Computed values

Q: What does DFT (r2SCAN) give for NiPd₂RuGe₂ [P4̄m2] (uniaxial strain ∥ [001]: +1.5%, transverse dimensions constant)?
A: The lowest optical phonon at the zone centre (negative if imaginary) is 69.14 cm⁻¹.